amorphous Ga-Zn oxide (Ga:Zn = 1:1), nearest metal to an H on metal at an O vacancy holding two H (charge 0)
functional: HSE06 on r2SCAN geometries
remark: such values missed their lab check; a learned potential made the glass; some sites include a lasting rearrangement of the glass
largest magnitude of the ⁷¹Ga quadrupole coupling constant C_Q over 9 sites where the metal is Ga: 33.1 MHz
1σ spread of the ⁷¹Ga NQCC (C_Q, absolute value) across 9 Ga-occupied sites: 7.4 MHz
mean magnitude of the ⁷¹Ga quadrupole coupling constant C_Q over the 6 sites bonded to 3 O and 1 H: 21.0 MHz
mean magnitude of the ⁷¹Ga quadrupole coupling constant C_Q over the 3 sites bonded to 4 O and 1 H: 19.6 MHz

cubic ordered Ga₀.₈₇₅Al₀.₁₂₅As (space group F4̄3m, no. 216), substitutional Zr on the Ga site (Zr_Ga), an ordered alloy, on the 24g site with 4 As neighbours at a mean 2.46 Å
functional: r2SCAN with HSE06 band edges
remark: such peaks were too low in GaN; this method missed its lab check on levels
peak photon energy emitted if hole capture by the 0 charge state is radiative: 1.01 eV

polar orthorhombic HfO₂ (space group Pca2₁, no. 29), substitutional Y on the Hf site (Y_Hf), charge +1, spin 1, about C1 symmetry, nucleus: O with 2 Hf at 2.11 to 2.14 Å, 1 O at 2.32 Å and 1 Y at 2.37 Å, 4.39 Å from the atom with the most spin
functional: HSE
remark: a lower, rearranged state exists; the defect's images may have set the spin's place; the electron may be partly the host's own
isotropic ¹⁷O hyperfine constant A_iso: -26.9 MHz
¹⁷O dipolar hyperfine coupling T (A∥ = a_iso + 2T): -45.6 MHz
e²qQ/h for ¹⁷O: -9.68 MHz
asymmetry of the EFG tensor: 0.13
integrated spin magnetization in the atom's Voronoi volume: 0.580 electrons
s contribution to the site's PAW-sphere spin magnetisation: 0.011 electrons

dimerized Si(100) (2×1) with a monolayer of H, one on each dimer atom, C atom (in C11H21O2; bonded to 4 C; one of 2 alike) of reacted 2,2,6,6-tetramethyl-3,5-heptanedione (enol) (turned into C11H21O2 (with H from the slab, on Si)), coverage 0.42 per nm²
functional: HSE06 ΔSCF on r2SCAN+rVV10 geometries
remark: not checked against measurements; other products may be lower
core-level C 1s binding-energy shift (relative to C bonded to 4 C in gaseous Hthd, a mean over 2 such atoms): -1.36 eV

a-HfO₂/a-InGaZnO₄ stack, O atom (bonded to 1 Zn at 1.91 Å and 2 In at 2.04 to 2.14 Å; 5.2 Å from the defect's centre; 5.3 Å into the amorphous InGaZnO4 from the interface) at a Ga vacancy with added 2 H (charge +2; spin moment 1 μB; 2.3 Å into the amorphous InGaZnO4 from the interface) in a stack
functional: PBEsol ΔSCF on HSE06 geometries
remark: atoms' shifts narrowly missed their lab check; one small model of the interface; the mean of any spin-split line; includes a wider rearrangement of the stack; atoms move off their sites
O 1s core-electron binding energy shift (ΔCEBE), zeroed at the interior average of the amorphous InGaZnO₄ film without the defect: -0.52 eV

gaseous PhPO3H2, name: phenylphosphonic acid
functional: binary-encounter-Bethe (BEB) theory on G0W0 levels//ωB97X-D3(BJ)
remark: this method missed its lab check
maximum total electron-impact ionization cross section: 21.6 Å²

α-cristobalite SiO2(101) with 4.9 single silanols per nm², band of the rock of CH3 bonded to N (the 3rd highest in wavenumber of 4 such; 2 modes per cell) at the reacting site after the step O-H* + SiMe2(NMe2)2 → O-SiMe(NMe2)2* + CH4, 1.6 nm² cell
functional: GGA-PBEsol
remark: such values missed their lab check in r2SCAN+rVV10; the product may have lower forms
ω_harm (intensity-weighted mean): 1134 cm^-1

cubic HfN (space group Fm3̄m, no. 225), substitutional Ir on the Hf site (Ir_Hf)
functional: PBEsol on r2SCAN geometries
remark: not checked against measurements
defect formation energy of dissolved Ir, chemical potentials fixed by bulk Ir and bulk Hf: 5.43 eV

Si2N2O (space group Cmc21), sinoite structure, axes c < b < a, in tension along [100], other stresses relaxed
functional: r²SCAN
small-strain Young's modulus: 295 GPa

Ga₂O₃ in the amorphous phase, Ga atom (bonded to 5 O; 3.36 Å from the defect) at interstitial H (charge -1; as H on metal; nearest metals Ga at 1.5 Å, Ga at 2.5 Å, Ga at 2.8 Å, Ga at 3.2 Å and Ga at 3.4 Å)
functional: HSE06 on r2SCAN geometries
remark: such values missed their lab check; a learned potential made the glass; usually not the lowest form at this charge
⁷¹Ga NMR quadrupolar coupling parameter C_Q: -29.5 MHz

coherent periodic TiO₂/ZrO₂ multilayer in the anatase structure with (001)-oriented layers, 2 and 1 cation planes in turn, stress-free, space group C2/c, the ideal anatase cell's axes a ≤ b
functional: r2SCAN+rVV10
remark: not checked against measurements
lattice parameter a: 3.868 Å
length of lattice vector b: 3.868 Å
c-axis length: 9.889 Å
formula unit volume V_fu: 36.99 Å³
maximum lattice angle deviation from 90°: 0.2 degrees

a-InGaZnO₄ terminated by OH at an areal density of 6.9 nm⁻², band of the symmetric Si-O stretch of O bonded to Ga and Si (mixed with the Ga-O stretch of O bonded to Ga and Si; one mode per cell) at the reacting site after the step O-H* + O-SiH2(NHtBu)* → (O)2SiH2* + tBuNH2 (earlier: SiH2(NHtBu)2 binds at O-H and loses NHtBu as tBuNH2), 1.2 nm² cell
functional: GGA-PBEsol
remark: not checked against measurements; one small patch, and a learned potential made the glass; the product may have lower forms
per-cell infrared absorption intensity for light polarized normal to the surface: 6.7 km/mol

argutite (GeO₂), substitutional Ir on the Ge site (Ir_Ge), net spin 2 μB at charge +1 and 1 μB at charge 0
functional: HSE
remark: such barriers missed their lab check, and real ones can be far lower
electron capture barrier E_b (classical, CCD, initial charge state q = +1): 0.87 eV
E_b (Marcus), electron capture, q = +1: 0.88 eV
classical hole trapping barrier from configuration-coordinate potential energy curves, defect charge 0 before capture: 0.19 eV
non-radiative hole-capture barrier by Marcus theory, starting from charge state 0: 0.18 eV

dissociation of adsorbed SiCl₃CH₃ into adsorbed CH₃ and SiCl₃ on Ni/Si-terminated NiSi(010) (lattice parameters b < a < c)
functional: optB88-vdW//rev-vdW-DF2
remark: not checked against measurements
reaction energy with each species adsorbed separately: -0.84 eV

Ir(111), with a quarter layer of O in fcc hollows (2×2), Ga atom (bonded to 3 Cl, and to O of the surface) of intact adsorbed GaCl3, coverage 0.98 per nm²
functional: r2SCAN ΔSCF on r2SCAN+rVV10 geometries
remark: its lab check passed, but had no case like this; its calibration, in a metal, may not carry over; at best metastable, as a reacted form is lower
Ga 2p3/2 binding energy (referenced to the Fermi level, calibrated to one measured line): 1117.65 eV

interstitial O near SiO₂ on polar GaN faces, 0.2 Å into the GaN from interface 1, the Ga face, (0001), of GaN against SiO2, bonded to 4 Ga at charge +2, bonded to 3 Ga at charge -2
functional: HSE
remark: one site in one model; its depth differs with its charge; this method missed its lab check
one third of the trace of the 14N hyperfine tensor A, atom with the most spin, charge state -1: 37.4 MHz

an O vacancy with 2 N in place of 2 O beside it near the interface of amorphous SiO2 on amorphous InGaZnO4, 0.7 Å into the amorphous InGaZnO4 from interface 2
functional: HSE
remark: one site in one model; a metastable level; its depth differs with its charge; this method missed its lab check
Fermi level above the amorphous InGaZnO₄ VBM at which charge states -1 and -2 have equal formation energy: 2.62 eV

amorphous Ga-Zn oxide (Ga:Zn = 2:1), O atom (bonded to 2 Ga and 1 Zn; 3.58 Å from the defect) at an O vacancy (charge +2; the missing O was bonded to 2 Ga and 1 Zn; nearest metals Ga at 1.8 Å, Zn at 2.3 Å, Ga at 2.4 Å, Ga at 3.1 Å and Ga at 3.1 Å)
functional: HSE06 on r2SCAN geometries
remark: such values missed their lab check; a learned potential made the glass
nuclear quadrupole coupling constant C_Q of ¹⁷O: 5.87 MHz

gas-phase protolysis TaH3Cp2 + HCOOH → TaH3(HCOO)Cp + CpH
functional: PW6B95-D3(BJ)//ωB97X-D3(BJ)
remark: the same calculation in ωB97M-V missed its lab check on transition metals' reaction enthalpies
ΔH_r(T = 298 K): 90.3 kJ mol⁻¹

hexagonal Zr (space group P6₃/mmc, no. 194), Liᵢ migration
functional: RPBE on r2SCAN geometries
remark: the same calculation in r2SCAN missed its lab check
E_saddle,max − E_sub: 1.83 eV

gas-phase dissociative ionization e⁻ + V(NtBu)Cl3 → V(NtBu)Cl2 + Cl⁺ + 2 e⁻
functional: PBE0-D3(BJ)//ωB97X-D3(BJ)
remark: not checked against measurements; the double hybrid and the other functionals disagree
thermochemical reaction threshold ΔE(0 K): 16.41 eV

otherwise H-covered GaN(0001), reaction N2H4(g) + CH3* → N2H3* + CH4(g) (exchange with a surface group; the molecule's H atom bonds to the surface group's C atom, and the rest of the molecule stays on the surface) at a surface Ga atom, H on three top atoms in four, a neighbouring Ga bears H, 1.05 nm² cell
functional: rev-vdW-DF2//r2SCAN+rVV10
remark: not checked against measurements
binding energy before reaction (negative if bound): -2.04 eV
overall reaction energy, from separated reactants to separated products: -1.38 eV
reaction energy ΔE, separated reactants → adsorbed products (before desorption): -1.65 eV
energy cost of desorbing the gaseous product from the surface: 0.27 eV

a-GaZnO (Ga:Zn = 1:5), Zn atom (bonded to 4 O at 1.90 to 2.07 Å) (the higher in coupling of 2 such), defect-free, quenched sample 3
functional: HSE06 on r2SCAN geometries
remark: such values missed their lab check; a learned potential made the glass
QCC C_Q for Zn-67: 27.6 MHz

HBr on chlorine-treated α-Al₂O₃(0001) with 5.1/nm² terminal Cl and 5.1/nm² bridging OH, coverage 0.73 per nm², intact
functional: ωB97M-V//r2SCAN+rVV10
remark: not checked against measurements
binding energy to the surface (negative if bound): -0.13 eV

CHCNH₂ adsorbed on η2-CuAl(001) terminated by Al and Cu (axes b < c < a)
functional: rev-vdW-DF2
remark: this method missed its lab check
ΔE_ads (negative for stable adsorption): -2.63 eV
reaction energy to form it from the gases CH₄, NH₃ and H₂: 2.47 eV

surface reaction Mo(PF₃)₃* → Mo(PF₃)₂* + PF₃* on tetragonal MoSi₂(110) (Mo/Si termination)
functional: r2SCAN+rVV10//rev-vdW-DF2
remark: the same calculation in rev-vdW-DF2 missed its lab check; a ligand is bound by another atom than usual; no saddle, and the path may rise further; the top lies below the separated reactants or products
maximum energy along the proposed reaction path, relative to the adsorbed reactant: 0.14 eV

aqueous cleavage of the Si-O bond of Si(OH)2-O in the ring Si(OH)2O(SiH2O) (a cluster model of strained SiO2) by OH⁻ with N(CH3)4⁺, 3 further explicit waters, etchant at 1 mol/L, its parts already together, associative path
functional: LC-ωPBE-D3(BJ)/SMD//B3LYP-D4
remark: this method missed its lab check; the change with temperature is unreliable
log10 of the per-bond transition state theory rate in s⁻¹ at 80 °C with 1 M preformed etchant complex: 8.0

4H-SiC, B-Sc pair (B_Si–Sc_Si), 4H polytype, charge -1, spin 1/2, on the hexagonal site of Si and the quasi-cubic site of Si, about Cs symmetry, nucleus: C with 1 B at 1.82 Å, 3 Si at 1.92 to 1.93 Å and 1 Sc at 2.81 Å, 2.97 Å from the atom with the most spin
functional: r2SCAN on HSE06 geometries
integrated spin magnetization in the atom's Voronoi volume: 0.052 electrons

Ca/Si co-substituted AlN in the layered hexagonal phase, kept flat, with cation-site fractions of 16.7% and 16.7%, respectively, clamped to the wurtzite phase's (0001) plane at +1% biaxial strain, one quasi-random Al32Ca8Si8N48 cell
functional: r2SCAN+rVV10
remark: not checked against measurements
relative energy with respect to the wurtzite film: 425.5 meV per formula unit

interstitial Co atom in a-SiO₂ with an OH:Si ratio of 1:6, mean over cells' lowest sites
functional: DD-PBE0 on r2SCAN geometries
remark: not checked against measurements; the glass is a bond-switching model; charge or spin leaves the guest in some cells; an electronic state is unsure; this method may prefer other sites; inside a band
transition level ε(2+/3+) measured from the VBM: -0.13 eV

a-InZnO (In:Zn = 2:1), In atom (bonded to 5 O; to 6 O without the defect; 2.25 Å from the defect) at an O vacancy (charge +2; the missing O was bonded to 4 In and 1 Zn; nearest metals In at 2.3 Å, In at 2.3 Å, Zn at 2.4 Å, In at 2.4 Å and In at 2.5 Å)
functional: r²SCAN
remark: not checked against measurements; a learned potential made the glass; without the cell's charged background, about 0.2 eV higher per unit of positive charge; with the core hole its sign may differ
initial-state In 1s core-level binding energy shift relative to the In average in the defect-free film: 0.04 eV
initial-state In 1s core-level binding energy shift relative to the same atom in the defect-free structure: 0.39 eV

a-ZrO₂/a-Al₂O₃ stack, O atom (bonded to 3 Zr at 2.02 to 2.25 Å; 4.0 Å from the defect's centre; 4.8 Å into the amorphous ZrO2 from the interface) at interstitial H (charge -1; 2.0 Å into the amorphous ZrO2 from the interface) in a stack
functional: HSE
remark: one small model of the interface
ground-state IAO charge of O: -0.79 e